According to GAM, La4AgAl [P4/mmm] has a density of states within about 0.2 eV of the Fermi energy of 1.433 states/eV per atom.

At the r2SCAN level, a (110)-oriented surface of Ti3Pd2 [P4/mmm] (8.0 Å film) (remark: doubtful) shows a ⟨d_NN⟩ of 2.701 Å, a film thickness measured between the outermost atomic centers of 6.199 Å and a shortest interatomic contact of 2.652 Å.

At the HSE06 level, Li3AcBi2 [P-3m1] shows a cell volume per atom of 26 Å3/atom.

At the r2SCAN+rVV10 level, a neutral chlorine vacancy (V_Cl) (site 2 of 3) in tin dichloride [C2/m] (27-atom cell, Cl-rich) shows an energy of formation of 3.0 eV.

At the LDA level, Li2HgSnS3Te [Cm] shows a calculated bandgap energy of 0.8 eV.

At the r2SCAN level, a neutral boron vacancy (V_B) in LaOs2B2 [Fddd] (30-atom cell) shows an average displacement of first-nearest-neighbor atoms away from the defect site of -0.153 Å and a maximum atomic displacement in the host lattice of 0.253 Å.

At the r2SCAN level, Ba3Ti2O6 [I4/mmm] shows a density of states within about 0.4 eV of the Fermi energy of 0.407 states/eV per atom.

At the PBEsol level, BaBOF3 [P2_1/c] shows a calculated largest E_g near the Fermi energy of 7.019 eV and a calculated HOMO-LUMO gap of 7.019 eV.

According to PBEsol, Cs2Zn2STe2 [C2/m] has a cell volume per atom of 33 Å3/atom.

At the MACE-MPA-0 (machine-learned potential) level, Cd2Al3InO8 [R-3m] shows a bulk elastic modulus of 152 GPa.

According to LDA, InGa3N2Sb2 [C2] (remark: doubtful: it includes the strain energy of another functional's geometry) has a heat of formation of -0.1 eV atom⁻¹.

At the HSE06 level, a (100)-oriented surface of Ta2NbMo5 [I4/mmm] (6.7 Å film) shows a density of states within about 0.2 eV of the Fermi energy of 0.909 states/eV per atom.

At the r2SCAN+D3(BJ)-ATM+SOC level, a (11-20)-oriented surface of CsLiTeCl6 [P312] (9.9 Å film) (remark: doubtful: it includes the strain energy of another functional's geometry) shows a surface energy of 0.3 J m-2.

At the HSE06 level, a (11-20)-oriented surface of CrWCN [P3m1] (4.2 Å film) shows a calculated bandgap energy of 0.0 eV.

At the HSE06 level, titanium substituting for zirconium (Ti_Zr) in HfZr2B6 [P6/mmm] (1 in 12) shows a ΔE_sub of 0.3 eV.

At the HSE06 level, La2Pd4AuAl3 [P-4m2] shows a density of states within about 0.4 eV of the Fermi energy of 0.512 states/eV per atom.